a-In–Ga–Zn–O with cation ratio In:Ga:Zn = 2:2:1, O atom (neighbours Ga at 1.81 Å (which has 4 O), Zn at 1.91 Å (4 O), In at 2.11 Å (6 O)), defect-free, melt-quenched sample 3, broadened by 1 eV, energy scale aligned to the experimental peak of ZnO by LAK with a full core hole on r2SCAN geometries (remark: not checked against measurements; a learned potential made the glass) → cross section at the 1st of 3 maxima in the O K-edge NEXAFS spectrum 1.00 Mb, O K-edge absorption cross section at the 2nd of 3 peaks 0.78 Mb, oxygen K-edge X-ray absorption cross section at peak 3 of 3 0.58 Mb
hydroxylated m-ZrO2(-111) with 4.5 × 10¹⁴ bridging OH/cm², reaction O-H* + Hf(NMe2)4 → O-Hf(NMe2)3* + HNMe2 (Hf(NMe2)4 = tetrakis(dimethylamido)hafnium) at a full inhibitor layer of bis(dimethylamino)dimethylsilane (bound by SiMe2(NMe2)2 + H* → SiC4H12N* + C2H7N; 2.3 per nm²), less one molecule per cell,, lateral cell area: 1.33 nm² by r2SCAN+rVV10 (remark: not checked against measurements) → apparent activation energy relative to the separated reactants -1.53 eV, activation energy Ea referenced to the adsorbed state 0.46 eV, transition-state energy difference between the inhibited and uninhibited surfaces (inhibited − uninhibited, each at its best site) 0.94 eV, reaction energy before product desorption, relative to the separated reactants -2.09 eV, E(separated products) − E(separated reactants) -2.54 eV
the reaction RuO(OH)* → RuO* + OH* on Al-terminated RuAl(100) by harmonic transition-state theory on r2SCAN+rVV10//rev-vdW-DF2 (remark: the same calculation in rev-vdW-DF2 missed its lab check on barriers) → log10 k_fwd (s⁻¹) at 200 °C 3.7, log10 k_fwd (s⁻¹) at 300 °C 5.2, log10 k_fwd (s⁻¹) at 400 °C 6.3, lg(k_rev/s⁻¹) at 300 °C, site-normalised, unit coverages 8.4
α-cristobalite SiO2(101) with 4.9 NH2 per nm², etch step (*O)3Si(NH2) + HF(g) + NH3(g) → (*O)2SiF(NH2) + *OH + NH3(g) (HF breaking the Si-O back bond, with NH3 as the proton's relay), periodic slab with a lateral area of 1.63 nm² by r2SCAN+rVV10 (remark: the surface is metastable, as it has a lower form) → r(Si–F) (newly formed bond, product) 1.61 Å, r(O–H) (newly formed bond, product) 0.97 Å
amorphous InGaZnO4 with a low mass density of 4.75 g cm⁻³, O atom (bonded to 1 In, 1 Ga and 1 Zn; 3.71 Å from the defect) at an O vacancy (charge +2; the missing O was bonded to 2 In and 1 Ga; nearest metals Ga at 1.7 Å, In at 2.5 Å, In at 2.7 Å, Zn at 3.1 Å and In at 3.4 Å) by LAK on r2SCAN geometries (remark: such values missed their lab check; a learned potential made the glass) → ¹⁷O NMR quadrupolar coupling parameter C_Q 5.72 MHz
HF/anatase-TiO2(101) (coverage 5.2 nm⁻², clean starting surface), lateral cell area of 1.16 nm² by r2SCAN+rVV10 → mean atoms-in-molecules (AIM) charge by Bader partitioning for added F with Ti coordination number 1 -0.64 e, d(F-Ti), mean for added F bonded to 1 Ti 1.794 Å
Al (Fm-3m), W solute–vacancy exchange jump into a neighboring Al site, jump vector (0, 0.5, 0.5) in fractional coordinates, jump length 2.83 Å by r2SCAN + a wind-force scattering model (remark: this method missed its lab check) → K (= Z*w·ρ, j ∥ jump direction, negative along the electron flow) -1515 micro-ohm cm
an isolated pair of neutral N and Ta atoms, lowest electronic state found, classical scattering by the repulsive part of the potential, by centre-of-mass energy by scalar-relativistic CCSD(T) (remark: not checked against measurements; less sure, as one determinant describes the pair poorly) → elastic momentum-transfer cross section Qm at 300 eV 1.65 Å², elastic momentum-transfer cross section Qm at 1000 eV 0.848 Å², elastic momentum-transfer cross section Qm at 3000 eV 0.405 Å²
amorphous Si3N4 at coverages of 4.3 NH2/nm² and 4.3 NH/nm² after conversion of one N-H* site to N-WF5* by WF6 with release of HF, H2 adsorbed, lateral cell area: 1.16 nm² by r2SCAN+rVV10 (remark: one patch of a glass that a learned potential made; the precursor's own reaction is doubtful; the slab has a lower form) → change in the surface-normal dipole moment per cell on adsorption, positive if its positive end is on the vacuum side 0.01 e Å, shift in the adsorption energy due to zero-point vibrations 0.05 eV, ΔS_ads (harmonic, 250 °C, 1 bar) -75 J/(mol K)
NiSi (MnP-type), (110) twin boundary, Sn on Si site, solute coverage of one atom per 0.68 nm² by RPBE (remark: not checked against measurements) → minimum segregation energy over all sites, relative to a substitutional site in bulk NiSi (negative if bound) -0.11 eV
SnH3F → SnH3 + F (gas phase) by r2SCAN-D4//ωB97X-D3(BJ) (remark: not checked against measurements) → 0 K bond dissociation energy 4.96 eV
gas-phase ion-pair formation e⁻ + ZnH(NHtBu) → Zn(NHtBu)⁺ + H⁻ + e⁻ by ωB97M-V//ωB97X-D3(BJ) (remark: not checked against measurements) → thermodynamic energy threshold E_thr at 0 K 10.16 eV